compound, symmetry, case, method, density of states within about 0.4 eV of the Fermi level [states/eV per atom]
D022 NbPd3, I4/mmm, "Pt substituting for Pd (site 1 of 2), 1 in 27", HSE06 hybrid DFT, 0.355